First-principles data

| compound | symmetry | case | theory | remark | result |
|---|---|---|---|---|---|
| Sr2Cu2SnSe5 | C2/m | - | PET-OMat-S (machine-learned potential) | - | cell volume per atom 24.2 A^3/atom |
| PtCoCu<sub>2</sub>Al<sub>6</sub> | P3m1 | - | r2SCAN meta-GGA | - | density of states N(E) averaged over approximately E<sub>F</sub> ± 0.2 eV 0.222 states/eV per atom |
| Zn4STe3 | P-43m | - | DFT-LDA | - | cell volume per atom 24.5 A^3/atom |
| ZrTiPd2Si4 | Pm | +1.5% biaxial strain in the (001) plane | r2SCAN meta-GGA | - | cell volume per atom 15.7 A^3/atom |
| TiW<sub>2</sub>Al<sub>2</sub> | P4/mbm | - | r²SCAN+SOC | - | formation energy per atom -0.07 eV/atom |
| MgCdZn4Te6 | P3m1 | - | HSE06 hybrid DFT | - | calculated direct band gap 1.859 eV |
| C6H7NO3 | P21/m | at 1.5 GPa | HSE06+D3(BJ) | - | electron effective mass 2.42 mₑ |
| Sr<sub>3</sub>Sc<sub>2</sub>HfO<sub>9</sub> | P-3m1 | - | rMS-RPBEl | doubtful: it includes the strain energy of another functional's geometry | formation energy per atom -2.82 eV/atom |